DFT results

- DyInI3Br in P-1, #2: r2SCAN+rVV10 maximum Brillouin figure of merit n⁷p²/(ρv) 2300.4 10⁻⁹ m² s/kg, orientation-averaged dn/dp 124.85 10⁻³ per GPa